Computed values

We ran DFT (PBEsol) on N solute occupying an interstitial site at a Σ75 (3 -4 0)/(2 -11 10) asymmetric boundary in bcc Mo, θ = 52.2° (site ranked 3 of 147 from the most stable by a learned potential, 0.67 solute atoms per nm²) (remark: not checked against measurements) and found that its segregation energy from its most stable site in bulk Mo (negative if bound) is -1.98 eV.